Formula & System & Functional & Minimum Ca–As interatomic distance in charge state +1 [Å] & off-center displacement of Ca (charge state +1) [Å] & Minimum Ca–As interatomic distance in charge state 0 [Å] & off-center displacement of Ca (charge state 0) [Å] & Minimum Ca–As interatomic distance in charge state -1 [Å] & off-center displacement of Ca (charge state -1) [Å] \\
\hline
cubic boron arsenide & calcium incorporated on the boron sublattice & HSE06 & 2.45 & 0.94 & 2.48 & 0.92 & 2.45 & 0.85 \\